compound	symmetry	case	method	volume per atom [Å³/atom]
Ta2Nb2WC5	R-3m	-2% biaxial strain in the (0001) plane	PET-MAD-S 1.6 (machine-learned potential)	11